Simulation summary

Task: estimate the DFT-PBEsol result for a neutral O vacancy (next to 3 Ga and 1 Sc) in ordered ScIn₀.₅Ga₀.₅O₃ in P-3m1, trigonal (30-atom host supercell).
Answer: calculated maximum gap around the Fermi energy 1.506 eV and calculated energy of the lowest unoccupied state relative to the highest occupied state 1.506 eV

Task: estimate the MACE-MPA-0 (machine-learned potential) result for a neutral B vacancy in Ga₂BAs₃ in P3m1, trigonal (24-atom supercell, referenced to the pure elements).
Answer: formation energy -0.24 eV

Task: estimate the DFT-PBEsol result for a (010) slab of TiSiO₄ in Pmc2₁, orthorhombic (15.3 Å thick film).
Answer: surface energy 1.35 J/m^2

Q: What does DFT (LDA) give for ordered Sn₀.₅Si₀.₅C in P-4m2, tetragonal?
A: The theoretical density is 5.593 g/cm³, the mean nearest-neighbor separation is 1.972 Å, the mean bond length at the Si site for 4-fold coordination is 1.919 Å and the mean bond length at the Sn site for 4-fold coordination is 2.131 Å.

Task: estimate the DFT-r2SCAN result for the (100) surface of Cu3SbSe4 in I-42m (5.6 Å film).
Answer: mean nearest-neighbor separation 2.405 Å, slab thickness d between the centres of the outermost atoms 5.777 Å and min. internuclear distance 2.338 Å

Q: What does DFT-PBE give for NbMo in Cmmm, orthorhombic?
A: The mean atomic volume is 16.9 Å³/atom.

Q: What does revPBE give for a (001)-cut slab of MnB (~8 Å thick, outermost Mn replaced by Cr)?
A: The calculated energy gap is 0.00 eV.

Task: estimate the PBE+rVV10L result for MnFeNi6 in P4/mmm.
Answer: N(E) within ~0.4 eV of EF 0.824 states/eV per atom, spin polarization near the Fermi level -21.59 % and largest on-site spin moment 3.227 μB

Q: What does PET-MAD-S 1.6 (machine-learned potential) give for In2PSb in R3m?
A: The mean atomic volume is 30.1 Å³/atom.

Q: What does PET-OMat-S (machine-learned potential) give for a (100) slab of ordered Ta₀.₅Nb₀.₅As₀.₅P₀.₅ in Imm2, orthorhombic (10.1 Å thick film)?
A: The surface energy is 2.33 J/m^2.

Task: estimate the PET-OMat-S (machine-learned potential) result for Mo at the W position in omega-WB₂ (site fraction 1/16).
Answer: substitution energy -0.40 eV

Task: estimate the PBE0@PBE result for a (010) slab of Mg₂ZnO₃ in Immm, orthorhombic (8.5 Å thick film).
Answer: calculated Eg^dir 4.811 eV

Task: estimate the HSE06@PBE result for the (110) surface of 3C-SiC in F-43m (9.3 Å film, hydrogen-capped).
Answer: valence band maximum below the vacuum level 5.69 eV

Task: estimate the PBE+D3 result for Li2CdGeO4 in C2221.
Answer: E_form -1.79 eV/atom

Q: What does PBE+D3(BJ) give for a sheet of beta-PbO in Pbcm (3 layers)?
A: The effective mass of electrons is 0.32 m₀.

Q: What does rev-vdW-DF2 give for a sheet of TaMoAs2I2 in Cm (2 layers) (remark: doubtful)?
A: The work function is 2.96 eV.